We ran HSE06 on oxygen vacancy near the a-HfO2/a-InGa3Zn2O8 interface (layer: amorphous HfO2, distance from interface 2: 0.9 Å, bonded atoms: 2 Hf + 1 Zn) (remark: one site in one model; this method missed its lab check) and found that its isotropic 67Zn hyperfine splitting constant of the atom bearing the most spin density, in the +1 charge state is 502.3 MHz. We ran HSE06 on oxygen vacancy near the a-Al2O3/a-InGa3Zn2O8 interface (layer: amorphous InGa3Zn2O8, distance from interface 2: 5.0 Å, bonded atoms: 2 Ga + 2 Zn) (remark: one site in one model; this method missed its lab check) and found that its isotropic 67Zn hyperfine splitting constant of the atom bearing the most spin density, in the +1 charge state is 349.3 MHz.